We ran RPBE on Ti-doped Co(0001) with 0.25 ML Ti substituted in the surface layer (remark: the added element's arrangement is assumed) and found that its d-band centre of top-layer Co relative to the Fermi level is -1.29 eV and its d-band centre of top-layer Ti relative to the Fermi level is 0.72 eV. We ran PBEsol on one layer of pseudomorphic Co on Cu(111) (remark: the added element's arrangement is assumed) and found that its d-band centre of top-layer Co relative to the Fermi level is -1.33 eV.